Calculated properties

When Al₂Mo₅Ti (R3̄m, rhombohedral) is calculated with SOGGA11, the mean density of states in a window of roughly ±0.4 eV centred on EF is 1.143 states/eV per atom.
We ran HSE12 on a neutral aluminum vacancy (next to 8 Al and 2 Fe) in Al₁₁FeLa (P1̄, triclinic) (26-atom cell) and found that its mean density of states in a window of roughly ±0.4 eV centred on EF is 0.339 states/eV per atom.